Simulation summary

With PBEsol on HSE06 geometries, we obtain for a pair made of a vanadium substitutional on Si and a Sc substitutional on Si in 4H-SiC (4H polytype, charge +1, spin 1/2, on the quasi-cubic site of Si and the quasi-cubic site of Si, about C1 symmetry, nucleus: Si with 4 C at 1.86 to 1.88 Å, 1.86 Å from the atom with the most spin) a net spin on the atom (in its Voronoi cell) of 0.006 electrons.
With r²SCAN on HSE06 geometries, we obtain for the V_O–Y_Hf complex in ferroelectric orthorhombic HfO2 (charge 0, spin 1/2, on the O site with 3 Hf at a mean 2.10 Å, about C1 symmetry, nucleus: Hf with 6 O at 2.02 to 2.22 Å, 3.57 Å from the atom with the most spin) (remark: the electron may be partly the host's own) a net spin on the atom (in its Voronoi cell) of 0.163 electrons.